Simulation summary

According to HSE, an ultrathin sheet of Bi2SeTe2 (double layer, interlayer rotation 180°, Te at the Bi top site) (remark: doubtful) has an E_vac − E_VBM of 5.38 eV.
At the LDA level, an ultrathin sheet of Ga2SeS (bilayer, 0° twist, S atop Se) (remark: doubtful) shows an E_vac − E_VBM of 5.75 eV.